Computed values

compound, case, theory, remark, result
Al2O3-on-In0.5Ga0.5As heterostructure with (110) substrate orientation, mean line of the regular As atoms inside the In0.5Ga0.5As in a stack, HSE06 ΔSCF, one small model of the interface; the alloy is an ordered stand-in, "As 3d binding energy relative to gas-phase AsH3 (solid referenced to the In0.5Ga0.5As valence band maximum, gas to the vacuum level) -8.47 eV"
amorphous SiO2 on amorphous InGaZnO4, O atom (bonded to 2 Si at 1.67 to 1.68 Å and 1 In at 2.34 Å; 5.4 Å from the defect's centre; 2.9 Å into the amorphous SiO2 from the interface) at an O vacancy (charge +2; 1.3 Å into the amorphous InGaZnO4 from the interface) in a stack, HSE, one small model of the interface; includes a wider rearrangement of the stack; atoms move off their sites, IAO atomic charge of oxygen in the electronic ground state -0.88 e
scission of surface-bound CH2C(C)CH into surface-bound CH2CC and CH on Ru(0001) predosed with O to 3.9 atoms/nm², 1.02 nm² cell, rev-vdW-DF2, not checked against measurements, "reaction energy E_rxn, non-interacting separate adsorbates -0.27 eV"
isolated neutral Cl–Xe diatomic system, "lowest electronic state found, positive if the Xe end is positive", scalar-relativistic r2SCAN, -, permanent dipole moment (PDM) at R = 2 Å 0.92 D; permanent dipole moment (PDM) at R = 2.2 Å 1.85 D; permanent dipole moment (PDM) at R = 2.4 Å 2.32 D; permanent dipole moment (PDM) at R = 2.6 Å 2.44 D; permanent dipole moment (PDM) at R = 2.8 Å 2.30 D
a 2-atom Mo cluster on monolayer MoTe2, -, r2SCAN+rVV10, "this method missed its lab check; reactions weren't searched for, so a lower one may exist", ΔE (surface-bond-breaking vs lowest-energy intact configuration) -5.27 eV
the gas-phase reaction Ti(N(CH3)2)2Cl2 → TiH(N(CH3)2)Cl2 + CH3NCH2, -, r2SCAN-D4//PBE0-D3(BJ), the same calculation in ωB97M-V missed its lab check on main-group barriers; the saddle lies below the separated products, enthalpy of activation at 298 K for a single step 205.0 kJ mol⁻¹
V_O in amorphous In-Ga-Zn-O (In:Ga:Zn = 2:1:3 at. ratio), "162-atom sample no. 1, Fermi level at the conduction band minimum, against ½O2", HSE, a learned potential made the glass; not checked against measurements; corrected for the glass's own relaxation, "E_f + E_m (lowest formation energy, long-range migration barrier), q = +2 2.70 eV"
Si-terminated bare CoSi2(111) surface (outermost trilayer Si-Co-Si), "C atom (bonded to 3 H and C; one of 6 alike) of intact adsorbed SiH2(NHtBu)2, coverage 0.91 per nm²", PBEsol ΔSCF on r2SCAN+rVV10 geometries, "its lab check passed, but had no case like this; at best metastable, as a reacted form is lower", "E_B(C 1s) (E_F = 0, calibrated to one experimental line) 284.44 eV"
"cleavage of hydrogen from surface-bound CH3C(C)CH3, with CH3C(C)CH2 and H both staying adsorbed, on TaSi2(10-12) terminated by silicon", -, optB88-vdW//rev-vdW-DF2, the same calculation in rev-vdW-DF2 missed its lab check, activation energy from the adsorbed reactant 0.83 eV
"indium gallium oxide (amorphous, 1 In per 2 Ga)", "O atom (bonded to 1 In and 2 Ga; 2.75 Å from the defect) at an O vacancy (charge 0; the missing O was bonded to 2 In and 2 Ga; nearest metals Ga at 1.5 Å, In at 1.9 Å, In at 2.3 Å, Ga at 2.5 Å and Ga at 3.4 Å)", r²SCAN, not checked against measurements; a learned potential made the glass; with the core hole its sign may differ, initial-state ΔBE(O 1s) vs. the O mean in the defect-free film -0.07 eV; initial-state chemical shift of the O 1s XPS binding energy from the same atom's defect-free value -0.07 eV
"GaAs(110) slab, initially bare, with Cl surface coverage of 1.5 atoms per square nanometre", 1.35 nm² cell, HSE06//r2SCAN+rVV10, r2SCAN+rVV10 missed its lab check on level shifts, "change in vacuum level on surface modification, aligned to the potential in the slab interior 0.44 eV"
GaSb, P(Ga) defect, r2SCAN+rVV10, -, no. of unpaired electrons for defect charge +2 0.0; no. of unpaired electrons for defect charge +1 1; no. of unpaired electrons for defect charge 0 0.0; μ_P in the PAW sphere at defect charge state q = +1 0.11 Bohr magnetons
a-SiO2 with a Si-CH3 coverage of 4.1 nm⁻², "reaction Ru(tmm)(CO)3 → Ru(tmm)(CO)2* + CO (Ru(tmm)(CO)3 = tricarbonyl(trimethylenemethane)ruthenium), 1.45 nm² cell", r2SCAN+rVV10, this method missed its lab check on barriers; may include the release of crowding strain; one patch of a glass that a learned potential made; the saddle may be that of another motion; the slab may have a lower form, transition-state energy relative to the adsorbed state 1.92 eV; transition-state energy relative to the separated reactants 1.38 eV
bixbyite In2O3, "Fe(In) defect, charge 0, spin 5/2, on the In site with 6 O at a mean 2.19 Å, about C2 symmetry, nucleus: O with 1 Fe at 2.02 Å and 3 In at 2.21 to 2.24 Å, 2.02 Å from the atom with the most spin, mean of 2 alike", HSE, -, ¹⁷O isotropic hyperfine coupling constant -11.6 MHz; ¹⁷O anisotropic HFCC A_aniso (A∥ = A_iso + 2A_aniso) -2.54 MHz; ¹⁷O C_Q 1.66 MHz; asymmetry of the EFG tensor 0.11; site spin magnetisation (Voronoi-cell integration) 0.118 electrons; integrated s spin density inside the atomic PAW sphere 0.007 electrons
AuCu3-type YIn3, "(111) top surface, current in that plane and perpendicular to [10-1], single crystal with fully diffuse surfaces", r2SCAN + a Boltzmann size-effect model, not checked against measurements; its bulk resistivity comes from a calculation that missed its lab check, square-wire resistivity at 295 K and 5 nm linewidth 35.9 μΩ-cm; square-wire resistivity at 295 K and 10 nm linewidth 24.4 μΩ-cm; square-wire resistivity at 295 K and 20 nm linewidth 18.6 μΩ-cm
added fluorine atom in amorphous TiN, "in one cell, at the highest saddle of the easiest endless path, with nearby atoms Ti 1.94, Ti 2.05, N 2.16, Ti 2.25 Å away, without zero-point energy", r²SCAN, "not checked against measurements; a cell of the glass isn't fully settled; a most stable site has a host atom moved to another place, and a lower one may have been missed; for H in metallic glasses such barriers are mostly above the measured ones; a learned potential made the glass", activation energy for diffusion 3.50 eV